DFT results

DFT (PBEsol) predicts that orthorhombic Cu2 V1 (space group Immm, #71) has a softest optical mode frequency at q = 0 (negative if unstable) of 131.2 cm-1.